Computed values

| Formula | Symmetry | Case | Functional | Result |
|---|---|---|---|---|
| GaScO₃ | P6₃/mmc | - | derived from DFT (r2SCAN) | band gap of the r2SCAN run from which G0W0 starts 3.55 eV |
| ZnCu₂SiTeSe₃ | Cm | - | HSE06 | calculated least direct gap 1.35 eV; calculated band gap with spin-orbit coupling 1.27 eV |
| Si₂Se | Pmmn | - | rev-vdW-DF2 | formation energy -0.06 eV/atom |
| CuSbSe | Pnma | - | HSE06 | calculated band gap 0.35 eV |
| Hf2TcCo | Fm-3m | - | r2SCAN | formation energy -0.51 eV/atom |
| Mo₂MgLa₄O₁₂ | R-3 | - | HSE06 | largest atomic moment 0.50 μB; magnetisation 0.00 T; lead of parallel spins over the best other order -7 meV per magnetic atom |
| GaCu₂Y₃(11-20) surface | P-3m1 | - | r2SCAN | surface energy 1.14 J/m2 |
| ordered ScIn₀.₅Al₀.₅ | P4/mmm | - | the RPA on the bulk modulus (on r2SCAN's orbitals) | bulk modulus by the RPA 77.9 GPa |
| kurnakovite (MgB₃O₃(OH)₅·5H₂O) | - | (001) surface | r2SCAN+rVV10 | surface energy 0.34 J/m2 |
| Ni₃Cs₂S₄ | Fmmm | - | r2SCAN | formation energy -0.90 eV/atom |
| VCrO₃ | R-3 | - | r2SCAN+U | bulk modulus 229 GPa |
| POBr₃(021) surface | Pnma | - | r2SCAN+rVV10 | surface energy 0.13 J/m2 |